First-principles data

Q: What does MACE-MPA-0 (machine-learned potential) give for Cd2 Mg1 Se6 Zn3 (P1) (remark: without LO-TO splitting)?
A: The highest optical phonon frequency at Γ is 270 cm-1.